DFT results

CsCl-type AuTm; r2SCAN; Tm 5d PDOS at EF (states/eV/Tm atom): 0.55; Au 5d PDOS at EF (states/eV/Au atom): 0.072
AlPd2La2 (C2/c); r2SCAN; La 5d PDOS at EF (states/eV/La atom): 0.82; La 4f PDOS at EF (states/eV/La atom): 0.098; Pd 4d PDOS at EF (states/eV/Pd atom): 0.17; Al 3p PDOS at EF (states/eV/Al atom): 0.63
ordered In0.4Ga0.4Al0.2 (P4/mbm); r2SCAN; In 5s PDOS at EF (states/eV/In atom): 0.16; In 5p PDOS at EF (states/eV/In atom): 0.26; Ga 4s PDOS at EF (states/eV/Ga atom): 0.082; Ga 4p PDOS at EF (states/eV/Ga atom): 0.31; Al 3p PDOS at EF (states/eV/Al atom): 0.29
GaIr2La2 (C2/c); r2SCAN; La 5d PDOS at EF (states/eV/La atom): 0.40; La 4f PDOS at EF (states/eV/La atom): 0.057; Ir 5d PDOS at EF (states/eV/Ir atom): 0.31; Ga 4s PDOS at EF (states/eV/Ga atom): 0.029; Ga 4p PDOS at EF (states/eV/Ga atom): 0.38